DFT results

CH2C(CH)CH2(a) → CH2C(C)CH2(a) + H(a) on the Ru(10-11) facet by RPBE//rev-vdW-DF2 => reaction barrier measured from the adsorbed reactant 0.22 eV